First-principles data

a-InGaZnO₄ obtained at a quenching rate of 270 K ps⁻¹, O atom (bonded to 2 In and 1 Zn at 1.95 to 2.11 Å), melt-quench model no. 5, without defects; LAK on r2SCAN geometries (remark: such values missed their lab check; a learned potential made the glass); ¹⁷O QCC (C_Q) 4.62 MHz